aqueous [Y(OH)3(H2O)4], capped octahedral, singlet by B3LYP-D4/C-PCM with 12 explicit outer waters -> average Y–O(hydroxide) bond length 2.272 angstrom, mean Y–O(aqua) distance 2.457 angstrom, mean H-bond count with outer waters (solute as donor) 9, average hydrogen-bond number ⟨NHB⟩ (donor: outer waters, acceptor: solute) 7.5